formula & space group & system & theory & remark & result \\
\hline
Cd2Se4TeZn3 & Imm2, no. 44 & -1.5% equibiaxial strain in (001) & revPBE & - & strain energy 1.974 meV per atom; mean biaxial stress (tension positive) -0.803 GPa \\
PbSSeSn & Pmm2, no. 25 & -0.75% equibiaxial strain in (001) & DFT-LDA & - & strain energy 1.020 meV per atom; mean biaxial stress (tension positive) -0.860 GPa \\
AlSe2TaTe2 & - & freestanding sheet, uniaxial strain of -1.5% parallel to the shortest primitive vector & DFT (PBE) & doubtful & strain energy 2.013 meV per atom \\
NiV2O6 & P-1 & +2% uniaxial strain along [001], other dimensions held & PET-OMat-S (machine-learned potential) & - & strain energy 2.386 meV per atom; uniaxial tensile stress (negative in compression) 3.225 GPa \\
scandium aluminate (ScAlO3) & R3, no. 146 & (0001) biaxial strain, ε∥ = -1.5%, ε⊥ = 0 & DFT (PBEsol) & - & strain energy 8.033 meV per atom; mean biaxial stress (tension positive) -8.581 GPa \\
layered perovskite distrontium ruthenate & - & uniaxial strain ∥ [100]: +2% & PET-OMat-S (machine-learned potential) & - & strain energy 2.664 meV per atom; uniaxial tensile stress (negative in compression) 3.105 GPa \\
zinc telluride (ZnTe) & - & -0.5% equibiaxial strain in (001) & DFT (PBEsol) & - & strain energy 0.404 meV per atom; mean biaxial stress (tension positive) -0.341 GPa \\
CaF2 & Fm-3m & -2% biaxial strain in the (001) plane & r2SCAN meta-GGA & doubtful: it includes the strain energy of another functional's geometry & strain energy 7.545 meV per atom \\
HgS5Zn4 & R3m, no. 160 & uniaxial strain ∥ [1-100]: -1% & DFT (PBEsol) & - & strain energy 0.553 meV per atom; uniaxial tensile stress (negative in compression) -0.777 GPa \\
BiSbTe3 & R3m, no. 160 & sheared by +1.5% between the [11-20] and [1-100] axes & PBE+D3(BJ) & - & strain energy 0.679 meV per atom; shearing stress (τ) 0.445 GPa \\
HgSTeZn & P3m1, no. 156 & -0.75% equibiaxial strain in (0001) & r2SCAN meta-GGA & - & strain energy 1.036 meV per atom; mean biaxial stress (tension positive) -0.769 GPa \\
PbSiCl6 & P312 & +2.25% shear strain between [11-20] and [0001] & PBE+D3(BJ) & - & strain energy 0.013 meV per atom; shearing stress (τ) 0.006 GPa \\